Simulation summary

- Cd3STe2 (P3m1, #156), (11-20)-oriented surface, 4.4 Å slab: WC EA 3.25 eV
- Mn2ZrWO8 (Cmmm, #65), (010)-oriented surface, 3.5 Å slab: r2SCAN+rVV10 (remark: not the ground state) EA 6.01 eV
- ordered CdS0.6Te0.4 (R3m, #160), (11-20)-oriented surface, 8.6 Å slab: optPBE-vdW EA 4.38 eV
- BiRhBr6 (C2, #5), ultrathin sheet, 1L: rVV10 EA 4.99 eV
- SrCrF6 (R-3m, #166), (11-20)-oriented surface, 3.6 Å slab: HSE06 (remark: doubtful: this k-mesh is coarse for a metal) EA 6.38 eV
- AsP, ultrathin sheet: HSEsol EA 3.86 eV
- Pb4CdS5 (I4, #79), (110)-oriented surface, 6.5 Å slab: HISS EA 2.64 eV
- Ba2CN2Br2 (C2/m), (010) surface, 9.2 Å film: HSE06 EA 1.39 eV